DFT results

α-cristobalite SiO2(101) with 4.9 single silanols per nm², C atom (in a molecule with no bond to the surface; bonded to H and 2 C) of intact adsorbed hexafluoroacetylacetone (enol), coverage 0.61 per nm² / HSE06 ΔSCF on r²SCAN+rVV10 geometries (remark: its lab check passed, but had no case like this) / C 1s BE (vs. E_vac of the adsorbate-free surface, one-point calibration to experiment) 291.82 eV
4H-SiC (P63mc), Zn on C's site, 4H polytype, hexagonal (h) C site, charge -1, 1 unpaired electron, no free-carrier scattering, 1e20 defects/cm³, averaged over directions / PBEsol (partly with r²SCAN force constants) + T-matrix and Boltzmann transport (remark: the same calculation in r2SCAN missed its lab check on dopants that give free carriers; the defect's scattering is probably a little low; leaves out scattering by the defect's spin or reorientation; rough, as its electronic state depends on the k-points; sensitive to a small gap between the defect's levels) / drop in κ_lat at T = 300 K 75 % / extra thermal resistivity at T = 300 K 6.9 m K/kW